Computed values

wurtzite Al0.67Sc0.33N(0001) thin-film capacitor with its top and bottom Pt(111) electrodes shorted together, 8 cation planes thick, ordered alloy with zigzag chains of the rarer cation, fcc Pt strained to fit the film, abrupt single-domain model, with 1/3 H added for each outermost cation at its top interface | RPBE on r2SCAN+rVV10 geometries (remark: not checked against measurements; such voltages were far off in lab checks, mostly with the wrong sign) | built-in bias V_bi (TE minus BE electron barrier, D = 0): 0.04 V
Ru/o-Hf0.5Zr0.5O2/Ru stack in short circuit ((111)-oriented Pca2_1 film, (0001)-oriented metal), 6 cation planes thick, ordered alloy, hcp Ru strained to fit the film, abrupt single-domain model, polarization counted from cubic fluorite, with Y in place of all the outermost cations and 1/2 O removed for each outermost cation at its top interface | RPBE on r2SCAN+rVV10 geometries (remark: not checked against measurements; such voltages were far off in lab checks, mostly with the wrong sign) | built-in bias V_bi (TE minus BE electron barrier, D = 0): 0.43 V
a shorted capacitor of polar (Pca21) Hf0.5Zr0.5O2 (001) between Mo(110) electrodes, 8 cation planes thick, ordered alloy, bcc Mo strained to fit the film, abrupt single-domain model, polarization counted from cubic fluorite, with 1/2 H added for each outermost cation at its top interface | r2SCAN+rVV10 (remark: not checked against measurements; such voltages were far off in lab checks, mostly with the wrong sign) | built-in bias V_bi (TE minus BE electron barrier, D = 0): 0.13 V
W/o-Hf0.5Zr0.5O2/W stack in short circuit ((001)-oriented Pca2_1 film, (110)-oriented metal), 8 cation planes thick, ordered alloy, bcc W strained to fit the film, abrupt single-domain model, polarization counted from cubic fluorite, with Y in place of all the outermost cations and 1/2 O removed for each outermost cation at its top interface | RPBE on r2SCAN+rVV10 geometries (remark: not checked against measurements; such voltages were far off in lab checks, mostly with the wrong sign) | built-in bias V_bi (TE minus BE electron barrier, D = 0): 0.15 V
a shorted capacitor of wurtzite Al0.67Sc0.33N (0001) between Al(111) electrodes, 8 cation planes thick, ordered alloy with zigzag chains of the rarer cation, fcc Al strained to fit the film, abrupt single-domain model, with 1/3 N removed for each outermost cation at its top interface | RPBE on r2SCAN+rVV10 geometries (remark: not checked against measurements; an electrode reconstructed; such voltages were far off in lab checks, mostly with the wrong sign) | built-in bias V_bi (TE minus BE electron barrier, D = 0): -0.32 V